Computed values

Q: What does DFT-r2SCAN give for PtCuZn2 (P4/mmm)?
A: The wavelength of the dip in reflectivity is 480 nm and the reflectance R(λ_dip) is 41 %.

Task: estimate the DFT-r2SCAN result for CaZn2 (Fd-3m).
Answer: wavelength of the dip in reflectivity 550 nm and reflectance R(λ_dip) 68 %